Computed values

rev-vdW-DF2 run on surface-bound Al(CH3)2ClF on aluminum-terminated Al3Ta(110) (remark: this method missed its lab check) finished: ΔE_f (vs. Al(s), CH4(g), HCl(g), HF(g), H2(g)) = -3.29 eV
PBEsol run on TiSi (Pnma), B on Si's site (remark: not checked against measurements) finished: relative formation energy of B (most stable site = 0) under extreme Ti-rich conditions, at which a native defect forms at no energy cost = 0.00 eV, relative formation energy of B (most stable site = 0) under extreme Si-rich conditions, at which a native defect forms at no energy cost = 0.66 eV, E_f − E_f,min for B sites at mid-range chemical potentials = 0.00 eV
ωB97X-D3(BJ) run on gaseous Si(SH)2⁺, doublet, cation of: bis(sulfanyl)silicon finished: Hirshfeld charge on Si = 0.53 e, Hirshfeld partial charge on each hydrosulfide ligand = 0.24 e, Si Hirshfeld spin population = 0.67, Hirshfeld spin population on each sulfanyl ligand = 0.16
r2SCAN run on Sn→Ru substitution (Sn in place of Ru) at the Σ3 (112)[1-10] symmetric tilt GB in CsCl-structure RuAl, one solute atom per 0.87 nm² (remark: not checked against measurements; the host has moments that may be an artifact) finished: Rice-Wang embrittlement energy per solute atom, signed negative for embrittlers and positive for cohesion enhancers, solute at its lowest-energy site on either fracture surface = -2.70 eV, work of separation with solute minus that without, per area (solute at the most stable site of either fracture surface) = -0.50 J/m², surface segregation energy from a substitutional site in bulk RuAl, solute at its most stable site on either fracture surface (negative if bound) = -3.30 eV
r2SCAN run on Er-substituted wurtzite GaN (16.7% cation-site substitution), stress-free, one quasi-random Ga40Er8N48 cell, single domain (remark: the same calculation in r2SCAN+rVV10 missed its lab check) finished: d33 piezoelectric coefficient = 6.6 pm/V, d31 piezoelectric coefficient = -3.0 pm/V, d15 piezoelectric coefficient = -3.8 pm/V, effective piezoelectric coefficient d33,f of a clamped film along c = 4.27 pm/V
PBE0-D3(BJ)/SMD//B3LYP-D4 with 12 explicit outer waters run on NH3 binding to [Ir(NH3)3(H2O)3]³⁺ in water (giving [Ir(NH3)4(H2O)2]³⁺ + H2O) (remark: the same calculation in ωB97M-V/SMD missed its lab check; the method's mean absolute error on like measurements is 2.2 log units) finished: log₁₀ K_bind (25 °C) = 9.2
HSE06 (partly with r2SCAN force constants) + T-matrix and Boltzmann transport run on diamond-cubic germanium (Fd-3m, #227), P interstitial, charge +1, no free-carrier scattering, 1e20 defects/cm³ (remark: the same calculation in r2SCAN missed its lab check on dopants that give free carriers; from a small supercell, whose images affect the defect strongly) finished: average defect scattering rate of 0.5 THz phonons from the force-constant difference alone = 0.98 ns⁻¹, average defect scattering rate of 1 THz phonons from the force-constant difference alone = 77 ns⁻¹, average defect scattering rate of 1.5 THz phonons from the force-constant difference alone = 71 ns⁻¹, average defect scattering rate of 2 THz phonons from the force-constant difference alone = 88 ns⁻¹, average defect scattering rate of 3 THz phonons from the force-constant difference alone = 73 ns⁻¹, average defect scattering rate of 4 THz phonons from the force-constant difference alone = 37 ns⁻¹
r2SCAN+rVV10 run on MoF6 on clean Pt(111), coverage 0.94 per nm², intact finished: net Bader charge of the adsorbate = -0.37 e, adsorption-induced work function change = 0.44 eV
HSE06 run on cubic diamond (carbon), substitutional F, in its lowest form at each charge finished: hydrostatic strain-induced shift in formation energy for charge state q = -1 at ΔV/V = -1.5%, with E_F at the valence band maximum = 318 meV, hydrostatic strain-induced shift in formation energy for charge state q = -1 at ΔV/V = +1.5%, with E_F at the valence band maximum = -315 meV, change in defect formation energy at -2% biaxial strain in the (001) plane, most favorable orientation, charge state -1, Fermi level at the VBM = 547 meV, change in defect formation energy at +2% biaxial strain in the (001) plane, most favorable orientation, charge state -1, Fermi level at the VBM = -1037 meV, change in defect formation energy at -1% strain under uniaxial stress along [110] for charge state -1, most favorable orientation, Fermi level at the VBM = 68 meV, change in defect formation energy at +1% strain under uniaxial stress along [110] for charge state -1, most favorable orientation, Fermi level at the VBM = -304 meV
PBEsol on HSE06 geometries run on a-HfO2 on a-In3GaZn2O8, model's 4 O atoms bonded to two In and one Zn in the amorphous In3GaZn2O8 in a stack (remark: atoms' shifts narrowly missed their lab check; one small model of the interface) finished: mean O 1s chemical shift (initial state) from the average binding energy in the bulk-like region of the amorphous In3GaZn2O8 = -0.33 eV, lowest initial-state contribution to the oxygen 1s chemical shift from the mean peak position inside the amorphous In3GaZn2O8 = -0.49 eV, maximum O 1s binding-energy shift in the initial-state approximation, referenced to the mean in the amorphous In3GaZn2O8 interior = 0.03 eV
transition-state theory on r2SCAN+rVV10 run on clean (0001) surface of ruthenium, reaction Ru(dmbd)(CO)3 → C9H9O3Ru* + H* (by C-H scission; Ru(dmbd)(CO)3 = tricarbonyl(2,3-dimethylbutadiene)ruthenium) at a full inhibitor layer of acetic acid (bound by AcOH → C2H3O2* + ½ H2; 7.6 per nm²), less one molecule per cell,, 1.57 nm² cell, gas at 10 Pa (remark: not checked against measurements; a product has no bond to the surface, and might desorb; with estimated vibrations) finished: log10 of the backward rate constant (s⁻¹) at 250 °C = 3.2
PBEsol run on self-diffusion of Ag along the fcc Ag Σ9[1-10](221) STGB (remark: the same calculation in r2SCAN missed its lab check; may depend on the cell's width) finished: change in diffusion activation energy from bulk to boundary (direction of lowest activation energy) = -0.92 eV
r2SCAN run on amorphous InGaZnO4, O atom (bonded to 1 In, 1 Ga and 1 Zn at 1.84 to 2.07 Å), defect-free, quenched sample 2 (remark: such values missed their lab check; a learned potential made the glass) finished: oxygen-17 quadrupolar coupling C_Q = 4.36 MHz, asymmetry η_Q of the quadrupole coupling tensor = 0.25
ωB97X-D3(BJ) run on reactant complex of the gas-phase abstraction Cu(iPr-amd) + CH3 → Cu(CH3CH(CH3)NC(CH3)NC(CH3)CH3) + CH4, doublet; iPr-amd: N,N'-diisopropylacetamidinate finished: entropy change from the isolated reactants at 298 K and 1 bar = -150.3 J/(mol K), internuclear distance R(Cu–C) of the additional bond between the two reactant fragments = 1.92 Å, Mayer bond order of the additional Cu–C bond between the two reactants = 1.02, sum of Hirshfeld charges on the atoms of the first reactant = 0.30 e, fragment spin population of reactant 1 = 0.89
r2SCAN run on polar orthorhombic (Pca21) HfO2 with La on 6.25% of the cation sites and Nb on 6.25% of the cation sites, stress-free, one quasi-random Hf28La2Nb2O64 cell, uniform polarization reversal with oxygen crossing the cation planes, through Pbcm (remark: not checked against measurements) finished: polarisation switching barrier = 158.6 meV per formula unit, E_reversed − E_initial (dopants fixed in place) = 2.5 meV per formula unit, P_s along c (ΔP/2) = 69.7 μC/cm2
r2SCAN+rVV10 run on pristine molybdenum (110) substrate, Si atom (bonded to N and 3 C) of intact adsorbed SiMe3(NMe2), coverage 0.89 per nm² (remark: at best metastable, as a reacted form is lower) finished: length of the Si–N bond = 1.82 Å, Si-C bond length (min) = 1.86 Å, maximum Si–C bond length = 1.88 Å, vertical offset Δz from the highest non-H atom of the pre-adsorption surface = 3.5 Å